Computed values

With r2SCAN on r2SCAN+rVV10 geometries, we obtain for the reaction Si-H + NH3 → Si-NH2 + H2 of one molecule with one Si-H bond in hydrogenated amorphous silicon nitride (SiN:H) with 20% H (modelled as Si44N62H26) (at one 1.49 Å bond picked for a low product, with the attacked Si bonded to 1 H and 3 N, and the leaving H to 1 Si) (remark: not checked against measurements; the glass is a bond-switching model) an encounter complex energy relative to the infinitely separated molecule and glass of -0.46 eV. Calculations on a full inhibitor layer of pivalic acid (bound by tBuCOOH → C5H9O2* + ½ H2) on TiN(100) (clean surface) (1.78 nm² surface unit cell, packing density 3.9 molecules/nm²) with rev-vdW-DF2//r2SCAN+rVV10 (remark: r2SCAN+rVV10 missed its lab check on layers' densities and losses; its electronic state is in doubt) yield a layer-averaged reaction energy per molecule of -2.06 eV and a ΔE_r of re-attaching the weakest-held molecule of -0.55 eV. Calculations on MoCl5* → MoCl4* + Cl* on Mo(110) precovered with 6.2 O/nm² (simulation cell of 1.12 nm² in the surface plane) with r2SCAN+rVV10//rev-vdW-DF2 (remark: the same calculation in rev-vdW-DF2 missed its lab check on clean surfaces' barriers; the saddle has no imaginary mode on a rigid slab; the layer rearranges into a higher form than its reference, and a lower one may exist; the clean surface's value is doubtful) yield a change in transition-state energy from the clean surface, with both energies relative to the gas of 1.05 eV. Calculations on gaseous ZrF4(NH2Me) with PBE0-D3(BJ) yield a Zr-L bond length (L bound through F) of 1.916 Å, a Zr-L bond length (L bound through N) of 2.437 Å, an intrinsic atomic orbital partial charge on the central zirconium of 1.92 e and a Bader partial charge on the Zr centre of 2.79 e. Calculations on the dipolar dissociation (DD) channel e⁻ + TaHCl → Cl⁻ + [TaH]⁺ + e⁻ (gas phase) with CCSD(T)//ωB97X-D3(BJ) (remark: not checked against measurements; a ground state's spin is unsure) yield a 0 K thermochemical threshold energy of 8.51 eV. With r2SCAN, we obtain for an O atom (of a hydroxyl; neighbours Ga at 1.88 Å (which has 4 O), Ga at 2.12 Å (5 O), In at 2.39 Å (6 O); H at 0.999 Å; 1.0 Å from the defect) at interstitial H (charge +1; as a hydroxyl; nearest metals Ga at 2.3 Å, Ga at 2.3 Å, Ga at 2.5 Å, Ga at 2.9 Å and In at 3.2 Å) in amorphous oxide of In and Ga in the atomic ratio 1:1 (remark: not checked against measurements; a learned potential made the glass; without the cell's charged background, about 0.2 eV higher per unit of positive charge; with the core hole its sign may differ) an O 1s XPS binding energy shift (initial-state approximation) referenced to the mean of all O sites in the defect-free film of 0.73 eV and an initial-state contribution to the O 1s binding energy shift, referenced to the same atom with no defect present of 1.00 eV. Calculations on the dissociation of Al(CH3)2Cl* into Al(CH3)2* and Cl* on the Al-terminated θ-CuAl2(001) surface precovered with 21.9 Cu atoms/nm² (simulation cell of 1.46 nm² in the surface plane) with harmonic transition-state theory on optB88-vdW//rev-vdW-DF2 (remark: the same calculation in rev-vdW-DF2 missed its lab check on clean surfaces' barriers; the surface itself rearranges; the layer rearranges into a lower form than its reference; an adsorbed state may be short-lived; it may split as it lands; the layer has a lower arrangement that the search missed; the barrier may be too high, as the path starts above the reactants' lowest state; counts from the reactant's rearranged layer; the top may be too high, as its layer is in a higher form than the reactant's; the layer is metastable) yield a 200 °C forward rate constant, log10(k/s⁻¹) of 2.6, a 300 °C forward rate constant, log10(k/s⁻¹) of 4.4 and a 400 °C forward rate constant, log10(k/s⁻¹) of 5.7. Calculations on the reaction O-H* + GaMe3 → O-GaMe2* + CH4 (first ligand exchange) on hydroxylated β-Ga2O3(010) with a terminal-OH coverage of 5.8 per nm² and a bridging-OH coverage of 5.8 per nm² (1.37 nm² slab cell) with ωB97M-V//r2SCAN+rVV10 (remark: r2SCAN+rVV10 missed its lab check on barriers) yield an E_a from the adsorbed state of 0.95 eV, a ΔE_TS with reactants at infinite separation as reference of -0.13 eV, a reverse activation barrier measured from the adsorbed final state of 2.10 eV and an effective energy barrier including the desorption step (largest climb from any state to any later state) of 0.95 eV. With r2SCAN+rVV10, we obtain for one CO2 molecule in hydrogenated amorphous carbon (a-C:H, 36 at.% H, C96H54 cell) (static, min.-energy site, 1 cell, d(center–nearest atom) = 2.69 Å in pristine glass, min. contact d(O···H) = 2.46 Å) (remark: the glass is a bond-switching model; for the intact gas, which may also react with the glass) a 7th highest harmonic vibrational wavenumber of the guest in the rigid glass of 80 cm-1, a 8th highest harmonic vibrational wavenumber of the guest in the rigid glass of 70 cm-1 and a 9th highest harmonic vibrational wavenumber of the guest in the rigid glass of 40 cm-1. With LAK on r2SCAN geometries, we obtain for an In atom (bonded to 5 O at 2.03 to 2.20 Å) in reduced-density amorphous InGaZnO4 (ρ = 4.75 g cm⁻³) (no defects, quench #2) (remark: such values missed their lab check, which had only other elements; a learned potential made the glass) a quadrupole coupling constant C_Q of ¹¹⁵In of -274 MHz. Calculations on the reaction O-H* + MoCl5 → O-MoCl4* + HCl at a full inhibitor layer of aniline (bound by aniline + OH* → C6H6N* + H2O; 2.3 per nm²) on hydroxylated m-ZrO2(-111) surface (4.5 bridging OH/nm²) (lateral cell area: 1.33 nm²) with rev-vdW-DF2//r2SCAN+rVV10 (remark: not checked against measurements; the separated products may be too high) yield a reaction energy from the separated reactants to the separated products of -0.50 eV. With r2SCAN, we obtain for F on O's site next to N on O's site in HfO2 [Pca21] (in its lowest form at each charge) (remark: not checked against measurements) a trace of the relaxation volume tensor for q = -2, E_F at the VBM of 8.1 Å^3, a relaxation volume for q = -2, E_F at the CBM of 4.5 Å^3, a dE_f/dε_∥ ((001) biaxial strain, tension positive, charge state -2, E_F = E_VBM) of -48 meV/% and a dE^f/dε under [100] uniaxial tension, charge state -2, E_F = E_V of 14 meV/%. Calculations on an adlayer of atomic Si on Mo/Si-terminated tetragonal MoSi2(110) (simulation cell of 1.25 nm² in the surface plane) with rev-vdW-DF2 (remark: not checked against measurements; at best metastable in rev-vdW-DF2) yield a ΔE_f per adsorbate at 15.2 nm^-2 vs. SiH4(g) and H2(g), mean of -0.34 eV, a ΔE_f per adsorbate at 16.0 nm^-2 vs. SiH4(g) and H2(g), mean of -0.29 eV and a ΔE_f per adsorbate at 16.8 nm^-2 vs. SiH4(g) and H2(g), mean of -0.21 eV. Calculations on interstitial H near the interface of pseudomorphic Al0.25Ga0.75N on GaN(0001) (5.0 Å into the Al0.25Ga0.75N from interface 1, the Ga face, (0001), of GaN against Al0.25Ga0.75N, bonded to 1 Ga + 1 N at charge +1, bonded to 1 Al + 2 Ga at charge -1, Fermi level at the VBM of GaN, against H2 molecules) with r2SCAN (remark: one site in one model; not checked against measurements) yield a defect formation energy in charge state +1 of -0.08 eV, a defect formation energy in charge state 0 of 2.92 eV and a defect formation energy in charge state -1 of 4.36 eV. With ωB97X-D3(BJ), we obtain for the transition state of the gas-phase abstraction AlH(CH3)2 + Cl → AlH(CH2)(CH3) + HCl (doublet path) a magnitude of the imaginary wavenumber of 151 cm-1, a bond length d_Al–Cl of the additional bond between the two reacting species of 2.65 Å, a MBO(Al–Cl) for the additional bond between reactants 1 and 2 of 0.32, a Hirshfeld partial charge summed over the first reactant's atoms of 0.03 e and a total spin population on the atoms of the first reactant of 0.89. Calculations on AlH2F adsorbed on Al-terminated Al3Ti(110) with RPBE//rev-vdW-DF2 (remark: the same calculation in rev-vdW-DF2 missed its lab check on binding energies) yield an adsorption Gibbs free energy ΔG_ads(T, p) at T = 200 °C and p = 10 Pa, harmonic approximation of -0.10 eV, an adsorption Gibbs free energy ΔG_ads(T, p) at T = 300 °C and p = 10 Pa, harmonic approximation of 0.16 eV and an adsorption Gibbs free energy ΔG_ads(T, p) at T = 400 °C and p = 10 Pa, harmonic approximation of 0.41 eV.